{"formula": "monoclinic Ti₂MoGa₂", "sg": "#12", "xc": "PET-MAD-S 1.6 (machine-learned potential)", "Hill shear modulus [GPa]": 61.89, "isotropic Young's modulus in the Voigt–Reuss–Hill (VRH) scheme [GPa]": 159.8, "ν (Hill average)": 0.291, "longitudinal wave velocity of the polycrystalline aggregate [km/s]": 5.444, "vt (polycrystal) [km/s]": 2.956, "Debye temperature from elastic constants [K]": 393.6}
{"formula": "Mo3Ir", "sg": "Pm-3n", "xc": "r2SCAN", "remark": "without LO-TO splitting", "highest optical phonon frequency at Γ [cm-1]": 270}
{"formula": "trigonal ZrNb₂ReS₈", "sg": "#156", "xc": "HSE06+D3(BJ)", "E_form [eV per atom]": -1.1}
{"formula": "O3-sodium cobalt oxide", "xc": "PET-MAD-S 1.6+D3(BJ) (machine-learned potential)", "volume [Å3/atom]": 9}
{"formula": "rhombohedral aluminum monotelluride", "sg": "#166", "xc": "HSE06+D3(BJ)", "theoretical bandgap [eV]": 1.3}
{"formula": "monoclinic AlYO₃", "sg": "#11", "xc": "HSE06", "E_form [eV per atom]": -2.9, "experimental value": "AlYO3 (perovskite, Pnma): formation enthalpy = -1813.4 kJ/mol (298 K)"}
{"formula": "BaAl", "sg": "Imma", "xc": "PET-OMat-S (machine-learned potential)", "volume [Å3/atom]": 34}
{"formula": "monoclinic ordered ZnGeP₀.₅As₁.₅", "sg": "#5", "xc": "r²SCANh", "theoretical bandgap [eV]": 1.5}
{"formula": "orthorhombic Ta₃CN₂", "sg": "#38", "xc": "LDA", "near-Fermi-level density of states (DOS, window half-width ≈ 0.2 eV) [states/eV per atom]": 0.222}
{"formula": "monoclinic Na₂LaSbTe₄", "sg": "#10", "xc": "PET-OMat-S (machine-learned potential)", "E_form [eV per atom]": -0.9}
{"formula": "monoclinic Mg₂CdHgZn₂Te₆", "sg": "#3", "xc": "LAK", "remark": "doubtful: it includes the strain energy of another functional's geometry", "ΔH_mix relative to MgCdZnTe₃ (P2) and MgHgZnTe₃ (P2) [meV/atom]": -0.169}
{"formula": "ZnIn4N4S", "sg": "R3m", "case": "+2% biaxial strain in the (0001) plane, other dimensions held", "xc": "r2SCAN", "remark": "without LO-TO splitting", "highest optical phonon frequency at Γ [cm-1]": 573}